First-principles data

Compound & Symmetry & Case & Functional & Remark & Result \\
\hline
V72CuGe23N24 & Fmm2 & - & r2SCAN meta-GGA & - & crystal density 6.76 g/cm3; energy relative to competing phases 18 meV atom⁻¹; cohesive energy per atom 5.34 eV per atom; electronic DOS g(E$_F$) 0.61 per eV per atom \\
zinc-blende GaSb & F-43m & (331) surface & r2SCAN meta-GGA & may be polar & surface energy γ 0.7 J/m^2 \\
HfCuSiAs & P4/nmm & - & r2SCAN meta-GGA & - & crystal density 9.05 g/cm3; energy relative to competing phases 11 meV atom⁻¹; cohesive energy per atom 5.06 eV per atom; electronic DOS g(E$_F$) 0.15 per eV per atom \\
Ba2GeSb4S10 & P42/mbc & - & r2SCAN+rVV10 & - & shear modulus of elasticity 19 GPa; Young's modulus 45 GPa \\
AgMg2AlS4 & Pmn21 & - & DD-RSH-CAM with spin-orbit coupling & - & calculated energy gap 4.7 eV \\
Ga2AsSe & P4/mmm & (211) surface & r2SCAN meta-GGA & - & surface energy γ 0.3 J/m^2 \\
NaGaTe2 & I4/mcm, No. 140 & - & HSE06 hybrid DFT & - & calculated direct band gap 1.10 eV; calculated band gap with SOC 0.83 eV \\
Pm$_2$SCl$_2$ & R$\bar{3}$m, #166 & - & rev-vdW-DF2 & - & heat of formation -2.2 eV per atom \\